Simulation summary

When Hf0.5Zr0.5O2 in space group Pca2₁ (No. 29) ((111) thin film, in-plane biaxial strain +2%, one Hf16Zr16O64 quasirandom supercell, homogeneous ferroelectric switching with the path passing through the tetragonal polymorph) is calculated with LDA (remark: not checked against measurements), the energy barrier for polarization reversal is 44.4 meV per formula unit and the spontaneous polarisation along c, taken as half the switched charge is 51.6 μC/cm². When Hf0.5Zr0.5O2:Cd (Pca2₁, 3.12% cation-site substitution, 1.56% of O sites vacant for charge balance) (σ = 0, Zr16Hf15CdO63 SQS (one configuration), lowest path found for P reversal of 32 f.u., no constraint on the path) is calculated with HSE06 on r2SCAN+rVV10 geometries (remark: not checked against measurements), the energy barrier for polarization reversal is 43.9 meV per formula unit. When polar orthorhombic (Pca21) ZrO2 with C on 6.25% of the cation sites (stress-free, one quasi-random Zr30C2O64 cell, uniform polarization reversal with oxygen crossing the cation planes, through Pbcm) is calculated with LDA (remark: not checked against measurements), the energy barrier for polarization reversal is 207.4 meV per formula unit, the energy difference between the reversed and initial states at fixed dopant positions is 0.1 meV per formula unit and the spontaneous polarisation along c, taken as half the switched charge is 71.6 μC/cm². When ZrO2:Ca (Pca2₁, 9.38% cation-site substitution, 4.69% of O sites vacant for charge balance) (σ = 0, Zr29Ca3O61 SQS (one configuration), lowest path found for P reversal of 32 f.u., no constraint on the path) is calculated with LDA (remark: not checked against measurements; the polar phase is strongly distorted), the energy barrier for polarization reversal is 68.3 meV per formula unit. When Hf0.5Zr0.5O2:Gd (Pca2₁, 6.25% cation-site substitution, 1.56% of O sites vacant for charge balance) (Hf15Zr15Gd2O63 SQS (one configuration), (111) film strained biaxially by +2%, collective polarization reversal, anions crossing the cation planes, Pbcm-mediated) is calculated with r2SCAN+rVV10 (remark: not checked against measurements), the energy barrier for polarization reversal is 155.6 meV per formula unit, the energy difference between the reversed and initial states at fixed dopant positions is -1.9 meV per formula unit, the spontaneous polarisation along c, taken as half the switched charge is 69.7 μC/cm² and the spontaneous polarization along the film normal is 39.6 μC/cm². We ran LDA on wurtzite ZnO with uncompensated vacancies on 4.17% of the O sites (stress-free, Zn48O46 cell, lowest unconstrained path found for polarization reversal in 48 formula units) (remark: not checked against measurements) and found that its energy barrier for polarization reversal is 62.8 meV per formula unit. We ran r2SCAN+rVV10 on polar orthorhombic HfO2 (space group 29) with a cation-site Ti fraction of 3.12% (zero stress, single Hf31TiO64 SQS cell, homogeneous polarization switching with polar and spacer layers interchanged) (remark: not checked against measurements) and found that its energy barrier for polarization reversal is 82.0 meV per formula unit, its energy difference between the reversed and initial states at fixed dopant positions is 0.0 meV per formula unit and its spontaneous polarisation along c, taken as half the switched charge is 54.1 μC/cm². We ran r²SCAN on ZrO2 in space group Pca2₁ (No. 29) ((111)-oriented layer strained biaxially by 0%, whole-crystal polarization flip by way of the tetragonal polymorph) (remark: not checked against measurements) and found that its energy barrier for polarization reversal is 41.2 meV per formula unit and its spontaneous polarisation along c, taken as half the switched charge is 51.7 μC/cm². When Hf0.5Zr0.5O2:Sc (Pca2₁, 6.25% cation-site substitution, 1.56% of O sites vacant for charge balance) ((111) thin film, in-plane biaxial strain -1%, one Hf15Zr15Sc2O63 quasirandom supercell, homogeneous ferroelectric switching with the path passing through the tetragonal polymorph) is calculated with HSE06 on r2SCAN+rVV10 geometries (remark: not checked against measurements), the energy barrier for polarization reversal is 41.4 meV per formula unit. We ran r²SCAN on polar orthorhombic ZrO2 (space group 29) with a cation-site Ti fraction of 3.12% (σ = 0, Zr31TiO64 SQS (one configuration), lowest path found for P reversal of 32 f.u., no constraint on the path) (remark: not checked against measurements; its saddle is one of uniform reversal) and found that its energy barrier for polarization reversal is 33.9 meV per formula unit. When wurtzite ZnO with 66.7% Mg on the cation sublattice (-2% biaxially strained (0001) film, disorder represented by a single Mg32Zn16O48 SQS, concerted polarization flip through the flat-layered hexagonal structure) is calculated with r²SCAN (remark: not checked against measurements), the energy barrier for polarization reversal is 277.0 meV per formula unit and the energy difference between the reversed and initial states at fixed dopant positions is -0.2 meV per formula unit. We ran PBEsol on GaN (wurtzite), Hf content 18.8% of cation sites, compensating cation vacancies 6.25% of cation sites (fully relaxed, one Ga36Hf9N48 SQS, uniform switching through the layered hexagonal (P6_3/mmc) structure) (remark: not checked against measurements) and found that its energy barrier for polarization reversal is 220.5 meV per formula unit, its energy difference between the reversed and initial states at fixed dopant positions is -3.5 meV per formula unit and its spontaneous polarisation along c, taken as half the switched charge is 109.6 μC/cm².